DFT results

N-Nb2O5 (C2/m, No. 12), +1% (001) biaxial strain / GGA-PBEsol / calculated energy band gap: 1.5 eV; vs experimental value: unstrained Nb2O5 (amorphous): band gap 3.4 eV
In3CuO (P4/mbm, No. 127) / r2SCAN+D3(BJ) / calculated energy band gap: 0.0 eV
C8H18N2O4 (C2/m, No. 12), pressure: 2 GPa / HSE06+D3(BJ) / calculated energy band gap: 6.8 eV
ordered GeS0.2Te0.8 (Imm2, No. 44) / HSE / calculated energy band gap: 0.6 eV
Pb5HgSe3Te3 (P3m1, No. 156) / GGA-PBEsol / calculated energy band gap: 0.4 eV
ordered Ge0.8Si0.2C (R3m, No. 160) / HSE / calculated energy band gap: 0.0 eV
IrAlO4 (Pmmm), Pmmm order with 0% unlike pairs / HSEsol / calculated energy band gap: 0.0 eV
NbWTi2O8 (C222, No. 21) / LAK / calculated energy band gap: 0.0 eV
Ti2BiSb3 (Fmm2, No. 42), -0.5% (001) biaxial strain / GAM / calculated energy band gap: 0.0 eV
ordered Cu2SnSe0.5S0.5Te2 (Cm, No. 8), using the Cu4Ge2SeSTe4 cell parameters / MS-B86bl / calculated energy band gap: 0.0 eV
VTe2 (Pa-3, No. 205) / HISS / calculated energy band gap: 2.1 eV
Li2HCl (R-3m), +3% biaxial strain in the (0001) plane / SCAN / calculated energy band gap: 4.5 eV
In2Al2BP5 (Cm, No. 8), -1.2% (010) biaxial strain / GW (G0W0 from r2SCAN) / calculated energy band gap: 1.5 eV
Mg3Pt2In2 (R-3m, No. 166), using the Mg3Ni2In2 cell parameters / HSE / calculated energy band gap: 0.0 eV
ordered Sr0.5Ca0.5P2 (C2, No. 5) / DFT-LDA / calculated energy band gap: 0.0 eV
ZrNbCAs (P-3m1, No. 164), +1.2% (10-10) biaxial strain / r²SCAN / calculated energy band gap: 0.0 eV
Hf3Br2Cl4 (P3m1, No. 156) / r2SCAN0 / calculated energy band gap: 2.0 eV
Sn2HgC3N6 (C2/m, No. 12) / DD-r2SCANH / calculated energy band gap: 2.7 eV
MgPbSnSe3 (P3m1, No. 156) / GW (G0W0 from HSE06) / calculated energy band gap: 0.6 eV
Ti4N3O (Cmmm) / GGA-PBEsol / calculated energy band gap: 0.0 eV
NbAg2 (P6/mmm), +2.25% shear strain between [0001] and [1-100] / DFT-LDA / calculated energy band gap: 0.0 eV
Ta5Mo3 (P4/mmm, No. 123) / OFR2 / calculated energy band gap: 0.0 eV
NbPt3 (Pmmn, No. 59) / HSE / calculated energy band gap: 0.0 eV
ZrSnTe10 (Amm2, No. 38), pressure: 2 GPa / rev-vdW-DF2 / calculated energy band gap: 0.0 eV